crystal  space group  system  theory  remark  result
Cu2InAlS4  I-42m  Cu vacancy  HSE06  -  transition level above valence band (0/-1) 0.14 eV; transition level below conduction band (0/-1) 1.62 eV
BaW₂TeO₉  P2₁  N atom occupying an O lattice site (NO), site 2a at 0.21 0.68 0.06  r²SCAN with HSE06 band edges  -  transition level above valence band (0/-1) 1.77 eV; transition level below conduction band (0/-1) 2.84 eV
wurtzite GaAs  P6₃mc  Ga interstitial (Gaᵢ)  HSE06  further charges may be stable  transition level above valence band (+1/0) 1.34 eV; transition level below conduction band (+1/0) 0.00 eV
wurtzite AlN  P63mc  C on N's site next to a vacancy of Al  PBE0  C_N–v_Al(-4) may not be converged; C_N–v_Al can rearrange into a lower defect  transition level above valence band (-3/-4) 5.09 eV
Ag₂ScInO₄  P3̄m1  O-site vacancy (VO), site 2d at 1/3 2/3 0.08  r²SCAN with HSE06 band edges  further charges may be stable  transition level above valence band (+2/+1) 0.93 eV; transition level below conduction band (+2/+1) 1.24 eV; transition level above valence band (+1/0) 1.55 eV; transition level below conduction band (+1/0) 0.62 eV
alpha-Al2O3  R-3c  Hf on Al's site next to a vacancy of O  PBE0  -  transition level above valence band (+3/+2) 2.95 eV; transition level above valence band (+2/+1) 3.70 eV; transition level above valence band (+1/0) 5.84 eV; transition level above valence band (0/-1) 6.95 eV; transition level above valence band (-1/-2) 7.67 eV; transition level above valence band (-2/-3) 8.12 eV
Pr₄Ga₂O₉  P2₁/c  antisite Pr on the Ga sublattice (PrGa), site 4e at 0.15 0.19 0.62  r²SCAN with HSE06 band edges  further charges may be stable; 4f levels left out  transition level above valence band (0/-2) 4.69 eV; transition level below conduction band (0/-2) 0.46 eV
ErMoO4Cl  C2/m  Mo on Er's site  r²SCAN with HSE06 band edges  4f levels left out  transition level above valence band (+3/+2) 0.58 eV; transition level below conduction band (+3/+2) 3.17 eV; transition level above valence band (+2/+1) 1.20 eV; transition level below conduction band (+2/+1) 2.56 eV; transition level above valence band (+1/0) 1.78 eV; transition level below conduction band (+1/0) 1.97 eV
stannite Cu₂CdSnSe₄  I4̄2m  Al atom occupying a Sn lattice site (AlSn)  r²SCAN with HSE06 band edges  -  transition level above valence band (0/-1) 0.04 eV; transition level below conduction band (0/-1) 0.57 eV
brannerite CdV₂O₆  -  F atom occupying an O lattice site (F_O), site 4i at 0.33 0 0.87  HSE06  further charges may be stable  transition level above valence band (+1/0) 2.03 eV; transition level below conduction band (+1/0) 1.66 eV
tetragonal rutile SnO₂  -  S atom occupying an O lattice site (SO)  DD-RSH-CAM  -  transition level above valence band (+1/0) 1.87 eV; transition level below conduction band (+1/0) 2.27 eV
ScGa₇N₈  Cm  H in an interstitial position (Hᵢ)  DD-RSH-CAM  -  transition level above valence band (+1/-1) 3.43 eV; transition level below conduction band (+1/-1) 0.33 eV